Computed values

HfZrO<sub>4</sub> (hafnium zirconate) (Pc), interstitial hydrogen, polar orthorhombic phase, Hf and Zr in alternate (001) planes, charge 0, spin 1/2, about C1 symmetry, nucleus: Zr with 7 O at 2.10 to 2.29 Å and 1 H at 2.56 Å, with the most spin
functional: HSE06 hybrid DFT
remark: hardly checked against measurements for such a metal; this charge is never the stable one; much of the isotropic part may be the PAW potential's error; the isotropic part is numerically unsure by about 3 MHz; the orbital term is left out, and may be large; the isotropic part lacks core polarization
isotropic ⁹¹Zr hyperfine coupling a: 46.6 MHz

monoclinic zirconium(IV) oxide, oxygen vacancy defect, charge -1, spin 1/2, on the O site with 4 Zr at a mean 2.21 Å, about C1 symmetry, nucleus: Zr with 7 O at 2.05 to 2.29 Å, 5.81 Å from the atom with the most spin
functional: HSE06 hybrid DFT
remark: hardly checked against measurements for such a metal; much of the isotropic part may be the PAW potential's error; the isotropic part is numerically unsure by about 3 MHz; the orbital term is left out, and may be large; the isotropic part lacks core polarization
isotropic ⁹¹Zr hyperfine coupling a: -10.1 MHz